Simulation summary

r2SCAN+rVV10 predicts that the reaction O-[C3H9Si]* + TiI4 → O-TiI3* + [C3H9Si]I at a full inhibitor layer of (dimethylamino)trimethylsilane (bound by SiMe3(NMe2) + H* → SiC3H9* + C2H7N; 0.7 per nm²) on methylated amorphous SiO2 as a model for SiOCH, with 2.8 Si–CH3 nm⁻² and 1.4 OH nm⁻² (cell footprint 1.45 nm²) (remark: not checked against measurements; one patch of a glass that a learned potential made; the slab may have a lower form) has a transition-state energy (relative to the separated reactants) of 1.61 eV, an activation barrier (from the adsorbed state) of 2.21 eV, a reaction energy (from the separated reactants to the adsorbed products) of -0.46 eV and a reaction energy (from the separated reactants to the separated products) of -0.03 eV. rev-vdW-DF2//r2SCAN+rVV10 predicts that the reaction Ru(EtCp)2 → C14H17Ru* + H* (by C-H scission; Ru(EtCp)2 = bis(ethylcyclopentadienyl)ruthenium) at a full inhibitor layer of butyltrihydroxysilane (bound by Si(nBu)(OH)3 → SiC4H11O3* + ½ H2; 5.4 per nm²), less one molecule per cell, on bare Cu(111) (1.48 nm² cell) (remark: not checked against measurements; a higher saddle may lie on the way; an unconfirmed saddle; the inhibitors move aside, over an unknown barrier; the reference layer relaxed to a lower form) has a transition-state energy (relative to the separated reactants) of 2.71 eV, an activation barrier (from the adsorbed state) of 3.19 eV and a shift of the transition-state energy by the inhibitor (inhibited less uninhibited surface, each at its best site) of 2.37 eV. transition-state theory on optB88-vdW//r2SCAN+rVV10 gives H2 adsorbed on disordered RuO2 layer on Ru(0001), with 3.8 OH per nm² (a model of ruthenium's native oxide), carrying the product of O-H* + MoOF4 → O-MoOF3* + HF (1.57 nm² cell) (remark: not checked against measurements; its electronic state is in doubt; one patch of a glass that a learned potential made) a Arrhenius activation energy of molecular desorption (250 °C) of 0.03 eV, a log10 of the rate constant of molecular desorption in s⁻¹ (150 °C) of 12.3, a log10 of the rate constant of molecular desorption in s⁻¹ (250 °C) of 12.4, a log10 of the rate constant of molecular desorption in s⁻¹ (350 °C) of 12.4 and a log10 of the rate constant of molecular desorption in s⁻¹ (450 °C) of 12.4. transition-state theory on rev-vdW-DF2//r2SCAN+rVV10 gives the reaction C2H6Si* → CH3* + CH3Si* at a full inhibitor layer of dichlorodimethylsilane (bound by SiMe2Cl2 → SiC2H6* + 2 Cl*; 2.0 per nm²) on clean (110) surface of tungsten (cell footprint 1.48 nm²) (remark: r2SCAN+rVV10 missed its lab check on layers' densities and losses; other bonds change too; the products may lie far above their lowest places; with estimated vibrations) a log10 of the reverse rate constant in s⁻¹ (250 °C) of 8.7. transition-state theory on HSE06-D3(BJ)//r2SCAN+rVV10 predicts that tricarbonyl(2,3-dimethylbutadiene)ruthenium adsorbed on NH2/H-terminated Si(100)-(2×1) (one of each per dimer, all NH2 on the same side of the dimer row) (in-plane cell area 1.18 nm², pressure of the gas 10 Pa) (remark: not checked against measurements) has a log10 of the equilibrium fractional coverage by the intact molecule, ignoring reactions (250 °C) of -8.2. transition-state theory on optB88-vdW//r2SCAN+rVV10 predicts that the reaction MoCl5 → MoCl4* + Cl* at a full inhibitor layer of iodoethane (bound by EtI → C2H5* + I*; 1.7 per nm²), less one molecule per cell, on clean TiN(100) surface (in-plane cell area 1.78 nm², pressure of the gas 10 Pa) (remark: not checked against measurements; an unconfirmed saddle; its electronic state is in doubt; the inhibitors move aside, over an unknown barrier; the product can fall back, so it assumes a further step that takes 1 s; with estimated vibrations) has a log10 of the net rate per site in s⁻¹, ignoring competing reactions (250 °C) of 2.1, a log10 of the net rate per site in s⁻¹, ignoring competing reactions (400 °C) of 1.8 and a log10 of the net rate per site in s⁻¹, ignoring competing reactions (550 °C) of 1.5. HSE06-D3(BJ)//r2SCAN+rVV10 gives MoCl5 adsorbed on a full inhibitor layer of bis(dimethylamino)dimethylsilane (bound by SiMe2(NMe2)2 + H* → SiC4H12N* + C2H7N; 2.0 per nm²) on amorphous MoO3 with an OH density of 4.1 nm⁻², as a model of native Mo oxide (cell footprint 1.46 nm²) (remark: not checked against measurements; a structure isn't fully relaxed; one patch of a glass that a learned potential made) a molecular adsorption energy (negative if bound) of -0.85 eV. rev-vdW-DF2//r2SCAN+rVV10 predicts that the reaction O-H* + HfCp(NMe2)3 → O-Hf(C5H5)(NMe2)2* + HNMe2 (HfCp(NMe2)3 = (cyclopentadienyl)tris(dimethylamido)hafnium) at a full inhibitor layer of acetic acid (bound by AcOH + OH* → C2H3O2* + H2O; 6.7 per nm²), less one molecule per cell, on a-HfO2 (6.7 OH/nm²) (cell footprint 1.19 nm²) (remark: not checked against measurements; a surface atom is drawn up, over an unknown barrier; from a constrained structure, not a true saddle; one patch of a glass that a learned potential made; the inhibitors move aside, over an unknown barrier; the top may be a constrained point on the way into the layer) has a transition-state energy (relative to the separated reactants) of 1.32 eV and a shift of the transition-state energy by the inhibitor (inhibited less uninhibited surface, each at its best site) of 2.73 eV.